First-principles data

## a free-standing (-111) film of 6 cation layers cut from monoclinic (P21/c) Hf0.5Zr0.5O2, Hf and Zr in alternate planes, bare, doped with 2 Sm for Hf and 1 O vacancy per 44 Å² cell, dopants in the outermost cation layer
PBEsol on r2SCAN+rVV10 geometries results
remark: the same calculation in r2SCAN+rVV10 missed its lab check
E_seg relative to the middle of the film (negative means favorable): -1.182 eV per Sm